DFT results

crystal  system  method  remark  nuclear quadrupole interaction constant C_Q(¹¹⁵In) [MHz]
amorphous InGaZnO4 of low density (5.53 g/cm³)  In atom (bonded to 5 O; 3.31 Å from the defect) at an O vacancy (charge +2; the missing O was bonded to 1 In and 2 Ga; nearest metals In at 2.1 Å, Ga at 2.6 Å, Ga at 2.6 Å, In at 3.3 Å and Zn at 3.4 Å)  LAK on r²SCAN geometries  such values missed their lab check, which had only other elements; a learned potential made the glass  322